DFT results

formula & space group & functional & min. optical phonon freq. at Γ (imag. as negative) [cm-1] \\
\hline
AlC$_{2}$SbSc$_{4}$ & P-6m2 & DFT-PBEsol & 71.50 \\
AuIn$_{4}$Sb$_{5}$ & Imm2 & DFT-r2SCAN & 21.60 \\
SrRh2As2 & I4/mmm & DFT-r2SCAN & 94.28 \\
AuCdNiSr & R3m & DFT-HSE06 & 67.55 \\
PdPtZr$_{2}$ & Amm2 & MACE-MPA-0 (machine-learned potential) & 91.73 \\
Cu3Sn & Pm-3m & DFT-HSE06 & 109.8 \\
AlMgPt$_{6}$ & P4/mmm & MACE-MPA-0 (machine-learned potential) & 69.24 \\
C$_{3}$Mo$_{2}$W & Amm2 & PET-OMat-S (machine-learned potential) & 158.6 \\